| Crystal | Symmetry | Case | Theory | Remark | Result |
|---|---|---|---|---|---|
| non-crystalline In–Ga–Zn oxide with [In]:[Ga]:[Zn] = 2:3:1 | - | O atom (bonded to 1 In, 1 Ga and 1 Zn; 3.14 Å from the defect) at an O vacancy (charge +2; the missing O was bonded to 1 In and 2 Ga; nearest metals In at 1.9 Å, Ga at 2.5 Å, Ga at 2.6 Å, Ga at 3.0 Å and Ga at 3.3 Å) | DFT (r2SCAN) | not checked against measurements; a learned potential made the glass; without the cell's charged background, about 0.2 eV higher per unit of positive charge; with the core hole its sign may differ | O 1s BE shift (initial state only) vs. mean O BE of the defect-free film 0.26 eV; O 1s binding energy shift without final-state effects, relative to the same atom in the absence of the defect -0.12 eV |
| the reaction H2* + Cl* → HCl* + H* on Al/Sc-terminated Al3Sc(111) precovered with 8.6 Cl per nm² | - | 1.16 nm² cell | rev-vdW-DF2 | not checked against measurements | ΔE_rxn (species adsorbed separately) 0.86 eV |
| Sn dissolved interstitially in a-SiCN:H with 21% H | - | charge state 0, ground-state site in each structural model, averaged over models | HSE06 on r²SCAN geometries | not checked against measurements; the glass is a bond-switching model; the guest binds to a flaw of the glass in some cells; the glass settled further in some cells | E_sol vs. isolated Sn atom -2.04 eV |
| monoclinic ZrO2 | P21/c | Hf on Zr's site next to Mg on Zr's site, charge -1, spin 1/2, about C1 symmetry, nucleus: Mg with 6 O at 2.02 to 2.24 Å, part of the defect, 2.18 Å from the atom with the most spin | hybrid DFT (HSE06) | this charge is never the stable one; the isotropic part lacks core polarization | smallest-magnitude principal value of the ²⁵Mg hyperfine tensor 1.48 MHz; ²⁵Mg HFC principal component Aii (middle in magnitude) 2.23 MHz; magnesium-25 hyperfine interaction along the principal axis of strongest coupling 2.24 MHz |
| the reaction SiH2Cl2* → SiHCl2* + H* on Si-terminated PtSi(011) (axes b < a < c) precovered with 3.8 CH3 per nm² | - | 1.58 nm² cell | optB88-vdW//rev-vdW-DF2 | the same calculation in rev-vdW-DF2 missed its lab check on clean surfaces' barriers | activation energy (Ea) relative to the adsorbed reactant state 0.29 eV; reverse reaction barrier with respect to separately adsorbed products 1.52 eV; ETS relative to the gas-phase reactant -0.24 eV; change in transition-state energy from the clean surface, with both energies relative to the gas -0.17 eV |
| Mo₃Si | Pm3̄n | vacancy-mediated migration of Ca, substitutional on the Mo site, paired with V_Mo | optB86b-vdW on r²SCAN geometries | not checked against measurements; activation energies built on it missed their lab check | migration energy along [010] 4.01 eV; upper-bound activation energy for migration in three dimensions 4.16 eV; peak energy of the highest impurity–vacancy exchange step, measured from the most strongly bound impurity–vacancy pair 4.01 eV |
| S in place of one N atom 2.4 Å below the N-terminated ε-TaN(10-11) surface | - | - | rev-vdW-DF2 | this method missed its lab check on pure metals | substitution energy (S taken from gaseous H2S minus H2, N returned to gaseous NH3 minus 3/2 H2) 2.60 eV; ΔE_seg (this site minus the equivalent site at 4.8 Å depth) -0.18 eV |
| Te_S–V_S complex with the vacancy across the layer in free-standing monolayer 2H-MoS₂ | - | - | hybrid DFT (HSE06) | such sites, shapes and spins missed their lab check | d_min(Te–Mo) in charge state -1 2.67 Å; atomic charge of Te by Bader partitioning, total charge -1 -0.21 e |
| α-AlF₃(011̄2), five-coordinated site | - | reaction Al(CF3COO)* + F* + CF3COOH(g) → Al(CF3COO)2* + HF(g) at a top Al atom (originally bonded to 5 F), 1.92 nm² surface cell | r²SCAN+rVV10 | not checked against measurements; a state may be metastable | ΔE_uptake of the ligand 0.22 eV |
| SiMe3Cl adsorbed on α-quartz SiO2(0001) with 9.7 F per nm² | - | non-dissociative adsorption, θ = 0.70 nm⁻² | HSE06-D3//r²SCAN+rVV10 | not checked against measurements | electronic adsorption energy ΔE_ads, exothermic negative -0.34 eV |
| Hf | P63/mmc | Mn on Hf's site | PBEsol on r²SCAN geometries | not checked against measurements | Mn defect formation energy (reference: elemental bulk Mn) 0.86 eV |
| gaseous SnH2(vinyl) | - | name: dihydrido(vinyl)tin | binary-encounter-Bethe (BEB) theory on G0W0 levels//ωB97X-D3(BJ) | not checked against measurements | total electron ionization cross section at 8 eV 0.00586 Å²; total electron ionization cross section at 10 eV 0.370 Å²; total electron ionization cross section at 12 eV 1.07 Å²; total electron ionization cross section at 15 eV 2.66 Å²; total electron ionization cross section at 20 eV 5.23 Å²; total electron ionization cross section at 30 eV 8.48 Å² |
| NiSi | Pnma | substitutional K impurity at the Ni site (K_{Ni}), element-rich limits at μi = μi(pure element) or where a vacancy formation energy reaches zero, other compounds neglected | DFT (r2SCAN) | not checked against measurements | K impurity formation energy in the Ni-rich limit, referenced to bulk K 7.32 eV; K impurity formation energy in the Si-rich limit, referenced to bulk K 6.37 eV |
| NbAl₃ | I4/mmm | substitutional K impurity at the Nb site (K_{Nb}) | DFT (r2SCAN) | not checked against measurements | solution energy of K relative to bulk K and bulk Nb 5.86 eV |
| cubic BAs | F4̄3m | substitutional I impurity at the As site (I_{As}) | DD-RSH-CAM | - | ZPL position for hole capture by a center of charge +1 0.95 eV; Franck–Condon relaxation energy on hole trapping by the +1 charge state 0.21 eV; average phonon energy ⟨ħω⟩ for hole trapping at a defect of charge +1 66 meV; Huang–Rhys factor S (lower bound, hole capture, q = +1) 3.2; classical barrier for nonradiative hole capture in charge state +1 0.64 eV; emission peak energy for radiative hole capture in charge state +1 0.73 eV |
| orthorhombic Sb₂Se₃ | Pnma | substitutional B impurity at the Se site (B_{Se}), substitutional on Wyckoff letter c (multiplicity 4), antimony coordination number 5, mean neighbour distance 3.00 Å | hybrid DFT (HSE06) | - | (+/3+) level relative to the valence band maximum 0.98 eV; (+/3+) level's depth below the conduction band minimum 0.46 eV; (3−/+) level relative to the valence band maximum 1.08 eV; (3−/+) level's depth below the conduction band minimum 0.37 eV |
| TaAl3 | I4/mmm | D022 structure, under a constant hydrostatic pressure of 8 GPa, in tension along [100], other stresses relaxed, stress and strain counted from the hydrostatic state | DFT (r2SCAN) | - | length of the most stretched Ta–Al bond at 0% tensile strain 2.812 Å; length of the most stretched Ta–Al bond at 1% tensile strain 2.823 Å; length of the most stretched Ta–Al bond at 2.5% tensile strain 2.841 Å; length of the most stretched Ta–Al bond at 5% tensile strain 2.871 Å; length of the most stretched Ta–Al bond at 7.5% tensile strain 2.905 Å; length of the most stretched Ta–Al bond at 10% tensile strain 2.939 Å |
| aqueous-phase [Ni(CH₂N₅)₂(OH)(H₂O)₃]− | - | octahedral, triplet, ligand bound by 2 ring N; ligand, in any protonation state: 5-aminotetrazolate | ωB97M-V/SMD//B3LYP-D4 with no outer waters | a species may have a lower form | energy of the highest occupied molecular orbital -8.470 eV; orbital energy of the possibly diffuse LUMO 0.801 eV; continuum-model energy of solvation -276.2 kJ mol⁻¹; electric dipole moment with respect to the center of mass 5.93 D |
| a free-standing (101) film of 6 cation layers cut from anatase (I41/amd) TiO2 | - | 2×1 cell, bare, doped with 1 La for Ti and 1 interstitial H per 39 Å² cell, dopants in the second cation layer | PBEsol on r²SCAN+rVV10 geometries | the same calculation in r2SCAN+rVV10 missed its lab check | segregation energy relative to the film center (negative if favorable) -0.020 eV per La |
| Be atom occupying an Ti site in amorphous TiN | - | averaged over the different sites | DFT (r2SCAN) | not checked against measurements; a learned potential made the glass | substitutional energy with respect to bulk beryllium and bulk titanium 1.69 eV |
| gaseous Sn(iPr) | - | name: isopropyltin | binary-encounter-Bethe (BEB) theory on G0W0 levels//ωB97X-D3(BJ) | not checked against measurements | total electron ionization cross section at 50 eV 14.2 Å²; total electron ionization cross section at 70 eV 14.2 Å²; total electron ionization cross section at 100 eV 13.3 Å²; total electron ionization cross section at 200 eV 9.91 Å²; total electron ionization cross section at 500 eV 5.57 Å²; total electron ionization cross section at 1000 eV 3.31 Å² |
| the reaction CH3CH2I* → C2H5* + I* on Mo(110) precovered with 2.3 (EtCp) per nm² | - | 1.75 nm² cell | harmonic transition-state theory on rev-vdW-DF2 | this method missed its lab check on clean surfaces' barriers; the barrier may be too high, as the path starts above the reactants' lowest state; the barrier may be too low, as DFT didn't follow the whole path | log₁₀ of the forward rate constant kf (s⁻¹) at 200 °C 9.4; log₁₀ of the forward rate constant kf (s⁻¹) at 300 °C 10.0; log₁₀ of the forward rate constant kf (s⁻¹) at 400 °C 10.5; log10 of the reverse rate constant in s⁻¹ at 300 °C, per site at unit coverages -5.8 |
| non-crystalline In–Ga–Zn oxide with [In]:[Ga]:[Zn] = 3:1:1 | - | Zn atom (bonded to 5 O; 3.92 Å from the defect) at an O vacancy with one H 2.1 Å away (charge -1; as H on metal; the missing O was bonded to 1 In and 3 Zn; the metals nearest to the vacant site are Zn at 1.6 Å, Zn at 1.9 Å, In at 2.0 Å, Zn at 2.7 Å and Zn at 3.3 Å) | DFT (r2SCAN) | such values missed their lab check; a learned potential made the glass; it may ionize in a larger cell; metals trap two of the electrons, and in HSE06 such forms are almost never as stable as charge +1; the sign means little, as η is near 1 | ⁶⁷Zn quadrupole coupling constant (C_Q) -6.8 MHz; quadrupolar asymmetry parameter ηQ 0.93 |
| the reaction CHC* → C2* + H* on Si/Ti-terminated Ti5Si3(0001) | - | - | rev-vdW-DF2 | the program warned about an electronic state | C-H bond length in the transition state (breaking bond) 1.48 Å; abs(ν_imag) at the TS, rigid slab 829 1/cm; q_ads(TS), net Bader charge -2.12 e; ZPE correction to the forward barrier -0.15 eV |
| Ru | P63/mmc | B-H pair (interstitial B and interstitial H), 96-site supercell | DFT (r2SCAN) | - | B–H separation in the most stable configuration found 4.26 Å |
| ZrSiO4 | I41/amd | vacancy of Si, net spin 2 μB at charge 0 and 1 μB at charge -1 | hybrid DFT (HSE06) | the same atoms are lower as another defect | ΔQ (0/-1) 2.67 amu^½ Å; largest atomic displacement between the 0 and -1 charge states 0.36 Å |
| the aqueous equilibrium [Pt(C2H8N2)(H2O)2]²⁺ + C2H8N2 ⇌ [Pt(C2H8N2)2]²⁺ + 2 H2O | - | ligand, in any protonation state: ethylenediamine | PBE0-D3(BJ)/SMD//B3LYP-D4 with 12 explicit outer waters | the same calculation in ωB97M-V/SMD missed its lab check; the method's mean absolute error on like measurements is 3.3 log units; a structure keeps a stray imaginary mode | binding constant expressed as log10 K at 25 °C 24.0 |
| interstitial O in amorphous In-Ga-Zn oxide (In:Ga:Zn = 2:1:3) | - | at a site where it rests at charge 0 as a peroxide ion, with O bonded to Zn at 2.01 Å, Ga at 2.13 Å, Zn at 2.39 Å, and O bonded to Zn at 1.98 Å, Zn at 2.09 Å, In at 2.50 Å, Fermi level at the conduction band minimum, against ½O2 | hybrid DFT (HSE06) | a learned potential made the glass; not checked against measurements, and a related check on crystals missed; one site in one model | defect formation energy, q = 0 0.60 eV |
| amorphous In-Zn-O with In:Zn = 1:5 | - | In atom (neighbours O at 2.13, 2.15, 2.17, 2.23, 2.32 and 2.36 Å; nearest metal Zn at 3.15 Å; 5.19 Å from the defect) at an O vacancy with one H 2.7 Å away (charge 0; as H on metal; the missing O was bonded to 1 In and 2 Zn; the metals nearest to the vacant site are In at 1.7 Å, Zn at 2.2 Å, Zn at 2.5 Å, Zn at 2.6 Å and Zn at 3.1 Å) | LAK on r²SCAN geometries | a learned potential made the glass; this form is never the stable one in HSE06 | s-like net spin within the atom's PAW radius -0.001 electrons; p-electron spin moment of the atom within its PAW sphere 0.000 electrons; l = 2 spin population in the atom's PAW augmentation sphere 0.001 electrons |
| amorphous Y2Si2O7 | - | one Kr atom, at one cell's lowest site, centred 2.43 Å from the nearest atom of the undisturbed glass, closest contact Kr to O 2.86 Å, at rest | r²SCAN+rVV10 | a learned potential made the glass; bonds of the glass change | highest harmonic frequency of the guest (host atoms fixed) 160 1/cm; 2nd highest harmonic frequency of the guest (host atoms fixed) 110 1/cm; 3rd highest harmonic eigenfrequency of the guest with the glass immobilised 100 1/cm |
| SiHCl₃* → SiHCl₂* + Cl* over Si-terminated NbSi₂(101̄2) in the presence of 7.8 CH₃ per nm² | - | surface cell area 1.53 nm² | rev-vdW-DF2 | not checked against measurements; the surface itself rearranges; may include a further rebuilding of the surface | ΔE_rxn (species adsorbed separately) -0.29 eV |
| a shorted capacitor of monoclinic (P21/c) ZrO2 (001) between Rh(110) electrodes | - | 8 cation planes thick, clamped to the polar phase's lattice, twofold axis a along the polar phase's long axis, fcc Rh strained to fit the film, abrupt single-domain model | LDA on r²SCAN+rVV10 geometries | the same calculation in HSE06 missed its lab check | electron barrier height averaged over both interfaces 1.12 eV; hole Schottky barrier φp (top and bottom interface average) 2.49 eV |